* orthorhombic In2CuSc (Cmcm): GGA-PBEsol E_form -0.30 eV/atom
* trigonal HfZnN2 (P3m1): r2SCAN's bands fitted to HSE06's (with spin-orbit coupling) band gap used in the calculation (HSE06 with spin-orbit coupling) 3.30 eV